First-principles data

## cubic O3SrZr [Pm-3m]
DD-r²SCANH with spin-orbit coupling results
excess of the least direct gap over the band gap by DD-r2SCANH: 0.36 eV

## rhombohedral C3N6Sc2 [R-3c]
DD-r²SCANH results
excess of the least direct gap over the band gap by DD-r2SCANH: 0.04 eV

## tetragonal AlFO4Sr3 [I4/mcm]
DD-r²SCANH with spin-orbit coupling results
excess of the least direct gap over the band gap by DD-r2SCANH: 0.38 eV

## triclinic CuLaO8W2 [P-1]
DD-r²SCANH with spin-orbit coupling results
excess of the least direct gap over the band gap by DD-r2SCANH: 0.03 eV

## tetragonal CuFSSr [P4/nmm]
DD-r²SCANH with spin-orbit coupling results
excess of the least direct gap over the band gap by DD-r2SCANH: 0.00 eV

## trigonal Ag2CaS2 [P-3m1]
DD-r²SCANH with spin-orbit coupling results
excess of the least direct gap over the band gap by DD-r2SCANH: 0.00 eV

## SrSn2O3 [Pcca]
DD-r²SCANH with spin-orbit coupling results
excess of the least direct gap over the band gap by DD-r2SCANH: 0.25 eV

## monoclinic ClO2SbZn [P21/m]
DD-r²SCANH with spin-orbit coupling results
excess of the least direct gap over the band gap by DD-r2SCANH: 0.37 eV

## orthorhombic Bi2Ga4O9 [Pbam]
DD-r²SCANH with spin-orbit coupling results
excess of the least direct gap over the band gap by DD-r2SCANH: 0.06 eV

## orthorhombic CdCu2S4Si [Pmn21]
DD-r²SCANH with spin-orbit coupling results
excess of the least direct gap over the band gap by DD-r2SCANH: 0.00 eV

## beta-MgMoO4 [C2/m]
DD-r²SCANH with spin-orbit coupling results
excess of the least direct gap over the band gap by DD-r2SCANH: 0.05 eV

## rhombohedral Be3Te4Zn [R3m]
DD-r²SCANH with spin-orbit coupling results
excess of the least direct gap over the band gap by DD-r2SCANH: 0.87 eV

## trigonal SeTeZn2 [P3m1]
DD-r²SCANH with spin-orbit coupling results
excess of the least direct gap over the band gap by DD-r2SCANH: 0.00 eV

## tetragonal Ga2SiTe [I-42d]
DD-r²SCANH with spin-orbit coupling results
excess of the least direct gap over the band gap by DD-r2SCANH: 0.13 eV